Li₂Fe₃(P₂O₇)₂ (P2₁/c, no. 14)
functional: r2SCAN+U
elastic constant (C46): -11.9 GPa

Au₃Bi (P6₃/mmc, no. 194)
functional: DFT (r2SCAN)
interband ε2 (3 eV): 15
interband ε2 (5 eV): 5.6

Mg₃NbRh₄ (I4/mmm, no. 139)
functional: DFT (r2SCAN)
wavelength (dip in reflectance): 420 nm
reflectance (dip in reflectance): 50 %

In₄GaSn₄ (P2/m, no. 10)
functional: DFT (r2SCAN)
absorption of a small sphere in water (400 to 700 nm): 4.5 μm²/μm³
absorption of a small sphere in water (700 to 1350 nm): 1.5 μm²/μm³

C₁₁H₁₄N₂O (C2/c, no. 15)
functional: r2SCAN+rVV10
electrons per atom (filled shells, N 2p): 3.5
band centre from the valence band top (filled shells, N 2p): -2.95 eV

Pb₂CuPaS₅ (Cmc2₁, no. 36)
functional: DFT (r2SCAN)
electrons per atom (filled shells, Pa 5f): 1.7
band centre from the valence band top (filled shells, Pa 5f): -1.89 eV
electrons per atom (filled shells, S 3p): 4.6
band centre from the valence band top (filled shells, S 3p): -2.84 eV

Rb₅Te₂Cl₂ (Cmce, no. 64)
functional: r2SCAN+rVV10
site moments (Te): 0.33 μB

Hf₃Mn₂Ru (Cmmm, no. 65)
functional: DFT (r2SCAN)
resistivity times mean free path along worst axis: 25.9 ×10⁻¹⁶ Ω m²
spin polarisation of current: -20 %

CaZr(AsO₄)₂ (C2/m, no. 12)
functional: DFT (r2SCAN)
mean Bader basin volume (Ca): 12.7 Å³
mean Bader basin volume (Zr): 10.1 Å³
mean Bader basin volume (As): 7.8 Å³
mean Bader basin volume (O): 16.3 Å³

Ti₁₃Ge₃ (Pmm2, no. 25)
functional: DFT (r2SCAN)
mean Bader charge (Ti): 0.42 e
mean Bader charge (Ge): -1.83 e

RbAgSnBr₄ (P2₁/m, no. 11)
functional: r2SCAN+rVV10
nearest neighbours (Ag–Br): 2.56 Å
nearest neighbours (Sn–Br): 2.79 Å
nearest neighbours (Rb–Br): 3.22 Å

La2Ni2Zn (P4/mbm)
functional: DFT (r2SCAN)
reflectance (450 nm): 59 %
reflectance (550 nm): 61 %
reflectance (633 nm): 61 %
reflectance (650 nm): 62 %

BaPt₄Ge (C2/m, no. 12)
functional: DFT (r2SCAN)
electrons per atom (filled shells, Ge 4p): 2.7
band centre from the Fermi level (filled shells, Ge 4p): -4.31 eV

SrCa₂AuN (P4/mmm, no. 123)
functional: DFT (r2SCAN)
field gradient Vzz (Sr): -18.8 ×10²¹ V/m²
field gradient's asymmetry (Sr): 0.00
quadrupole coupling size (Sr): 139 MHz
highest NQR line (Sr): 23.2 MHz
field gradient Vzz (Ca): -11.3 ×10²¹ V/m²
field gradient's asymmetry (Ca): 0.10

NiAs-type CrSb (P63/mmc)
functional: DFT (r2SCAN)
magnetic moment: 0.00 μB/atom

Mg₈In₂Ga (C2/m, no. 12)
functional: DFT (r2SCAN)
electrons per atom (filled shells, In 5s): 1.6
band centre from the Fermi level (filled shells, In 5s): -5.55 eV
electrons per atom (filled shells, In 5p): 3.3
band centre from the Fermi level (filled shells, In 5p): -2.79 eV
electrons per atom (filled shells, Ga 4s): 1.7
band centre from the Fermi level (filled shells, Ga 4s): -6.10 eV

SrIn₆Sn₄ (P6̄m2, no. 187)
functional: DFT (r2SCAN)
calculated band gap with spin-orbit coupling: 0.00 eV

NaGaOS (Pmc2₁, no. 26)
functional: hybrid DFT (HSE06)
calculated least direct gap: 4.16 eV
calculated band gap with spin-orbit coupling: 4.07 eV

Y₂ZnNiO₆ (R3̄, no. 148)
functional: r2SCAN+U shifted to the HSE06 gap
onset of direct absorption at 1 per μm: 2.95 eV
calculated onset above band gap: 0.39 eV
onset of direct absorption at 10 per μm: 3.07 eV
direct absorption at 589 nm: 0.00 per μm
efficiency of an ideal solar cell 0.5 μm thick by direct absorption: 4.3 %

SrZn₂Al₃ (P6/mmm, no. 191)
functional: DFT (r2SCAN)
absorption of a small sphere in water (400 to 700 nm): 11 μm²/μm³
absorption of a small sphere in water (700 to 1350 nm): 4.5 μm²/μm³

IrCu₄Zn₃ (Immm, no. 71)
functional: DFT (r2SCAN)
absorption of a small sphere in water (400 to 700 nm): 20 μm²/μm³
absorption of a small sphere in water (700 to 1350 nm): 4.6 μm²/μm³

HoCu4Al8 (I4/mmm)
functional: DFT (r2SCAN)
reflectance (450 nm): 67 %
reflectance (550 nm): 65 %
reflectance (633 nm): 63 %
reflectance (650 nm): 63 %

La₇Ta₃W₄O₃₀ (P1̄, no. 2)
functional: DFT (r2SCAN)
electron mass (at 16° from [1−1−1]): 8.6 m_e
electron mass (at 16° from [111]): 13 m_e
electron mass (at 12° from [01−1]): 35 m_e

Ba₇Ca₂Mn₃Cr₂O₂₀ (C2/m, no. 12)
functional: r2SCAN+U
electron effective mass: 12.00 m_e

CaTiOsO₆ (C2, no. 5)
functional: hybrid DFT (HSE06)
calculated band gap: 1.48 eV

K₂SeBr₆ (Fm3̄m, no. 225)
functional: r2SCAN+rVV10
electrons per atom (filled shells, K 3p): 6.0
band centre from the valence band top (filled shells, K 3p): -12.39 eV
electrons per atom (filled shells, Se 4p): 3.2
electrons per atom (filled shells, Br 4p): 5.4
band centre from the valence band top (filled shells, Br 4p): -1.40 eV

Ni₅InAs (P4/mmm, no. 123)
functional: DFT (r2SCAN)
colour CIELAB (L*): 82
colour CIELAB (a*): 0.00
colour CIELAB (b*): 8
colour CIELAB (C*): 8

Rb₃KLi₂Bi₂ (P3m1, no. 156)
functional: r2SCAN+rVV10
mean Bader basin volume (Rb): 33.3 Å³
mean Bader basin volume (K): 26.1 Å³
mean Bader basin volume (Li): 5.6 Å³
mean Bader basin volume (Bi): 83.2 Å³

CoNiRhPt (I4̄m2, no. 119)
functional: DFT (r2SCAN)
sizes of spin moments (with spin-orbit coupling, Co): 2.28 μB
sizes of spin moments (with spin-orbit coupling, Ni): 0.96 μB
sizes of spin moments (with spin-orbit coupling, Rh): 0.93 μB
sizes of spin moments (with spin-orbit coupling, Pt): 0.46 μB
net spin moment (with spin-orbit coupling): 4.41 μB per formula unit

ThMg₂ (Fd3̄m, no. 227)
functional: DFT (r2SCAN)
interband ε2 (0.5 eV): 117
interband ε2 (0.75 eV): 83
interband ε2 (1 eV): 38
interband ε2 (1.25 eV): 37
interband ε2 (1.5 eV): 35
interband ε2 (2 eV): 30

BaPt₂Si₂ (C2/c, no. 15)
functional: DFT (r2SCAN)
states at Fermi level with spin-orbit coupling: 0.29 per eV per atom

NiZnGe (F4̄3m, no. 216)
functional: DFT (r2SCAN)
wavelength (dip in reflectance): 480 nm
reflectance (dip in reflectance): 42 %